First-principles data

Within r²SCAN+rVV10, an isolated iridium adatom on the (111) surface of gold subjected to 3% tensile biaxial strain (remark: functionals disagree on its spin) is found to have an E(hcp) − E(fcc) of 0.051 eV.